formula, space group, system, functional, remark, result, measured
TiTe2 contact to monolayer Bi2Se3, -, -, r2SCAN+rVV10 with HSE06 band edges, "this method failed a lab check: a barrier's change between two contacts, against spectra", ΦBn -0.476 eV, -
CuAgAuZn, I-4m2, 197Au Mössbauer spectrum, r²SCAN, -, quadrupole splitting ΔEQ of Au 0.32 mm/s; electric field gradient Vzz at Au 3.01 ×10²¹ V/m²; Au-site field-gradient asymmetry parameter 0.00, -
Mg2ZnO3, P-3m1, "interstitial Zn, in the growth that favours it most", r2SCAN with HSE06 band edges, further charges may be stable, defect formation energy of the +2 charge state for EF at the valence band edge -1.33 eV, -
Ca3IrGe3, Cmcm, -, r²SCAN, -, electric field gradient Vzz at Ir 17.6 ×10²¹ V/m²; Ir-site field-gradient asymmetry parameter 0.73; magnitude of CQ(Ir) 348 MHz; frequency of the uppermost Ir NQR line 189 MHz, -
GeAt4O12, P-1, "antisite Ge on the At sublattice (Ge(At)), site 2i at 0.01 0.72 0.33, in equilibrium with the phases into which the crystal would decompose", r2SCAN with HSE06 band edges, -, E_form (EF at midgap) 1.68 eV, -
Ca4Si2O7F2, P2_1/c, "S at the F position (S(F)), site 4e at 0.43 0.51 0.6, in the growth that favours it most", r2SCAN with HSE06 band edges, -, defect formation energy of the +2 charge state for EF at the valence band edge -0.72 eV, -
Y4C7, P2_1/c, p-type transport, HSE06 + SOC, -, "S (300 K, doping 1e+21 cm⁻³) 37 μV K⁻¹", -
Nb2Mn3Co, P6_3/mmc, -, r2SCAN + SOC, -, Mn orbital magnetic moment (spin quantization axis along c) 0.005 μ_B; μ_orb of Mn (spins ∥ [120]) 0.006 μ_B, -
CdSb, Pbca, -, MS2, -, formation energy from the elements -0.01 eV atom⁻¹, formation enthalpy -15.1 kJ/mol (298 K)
NaTeF6, P312, -, r2SCAN shifted to the HSE06 gap, -, n⊥c (λ = 589 nm) 1.31; index of refraction for c-polarized light (589 nm) 1.28, -
TlHgVCl4, P2_1/m, -, r2SCAN+U+rVV10, -, electric field gradient Vzz at Hg 3.69 ×10²¹ V/m²; Hg-site field-gradient asymmetry parameter 0.13; magnitude of CQ(Hg) 34.6 MHz; frequency of the uppermost Hg NQR line 17.3 MHz, -
Y2CoC, Immm, -, r2SCAN + SOC, -, MAE per unit volume 0.17 MJ/m³; magnetocrystalline anisotropy energy 0.086 meV per magnetic atom, -
anatase TiO2, I41/amd, interstitial Pd, r2SCAN with HSE06 band edges, -, zero-phonon transition energy for hole capture by the q = +3 defect 1.88 eV, -
Mg4P6N12Se, I-43m, at 300 K, r²SCAN, -, median group velocity of heat-carrying phonons 4.4 km s⁻¹, -
VFeCoIr, Pmmm, -, r2SCAN + SOC, -, orbital moment μL of V for b-axis magnetisation -0.022 μ_B; orbital moment μL of Fe for b-axis magnetisation 0.081 μ_B; orbital moment μL of Ir for b-axis magnetisation 0.044 μ_B; orbital moment μL of V for spins parallel to the a axis -0.018 μ_B; orbital moment μL of Fe for spins parallel to the a axis 0.064 μ_B, -
CuNiInF6, P-31c, -, r²SCAN, -, ΘCW 23 K, -